First-principles data

compound & symmetry & method & remark & heat of formation [eV atom⁻¹] \\
\hline
ordered Sr0.5Ca0.5Hg2Bi2 & P2/m & r2SCAN meta-GGA & doubtful: it includes the strain energy of another functional's geometry & -0.34 \\
WHfSe4 & P3m1 & r²SCAN+rVV10 & - & -0.86 \\